Computed values

| compound | symmetry | theory | calculated band gap [eV] |
|---|---|---|---|
| LiAg2BrCl2 | Cmc21 | r2SCAN+rVV10 | 2.32 |